Simulation summary

r²SCAN predicts that BaSrPt2 (space group P-6m2) has a bulk modulus K of 58 GPa.
r²SCAN gives the Sc-Zn-Al compound Sc5ZnAl4 (space group P4/mmm) (remark: metallic, and in good metals electrons carry most of the heat) a bulk modulus divided by modulus of rigidity of 1.69, a longitudinal wave speed cL of 6.51 km/s, a transverse speed of sound of 3.74 km/s, an average sound velocity of 4.15 km/s, a θD of 463 K and an amorphous limit of the lattice thermal conductivity of 1.1 W m⁻¹ K⁻¹.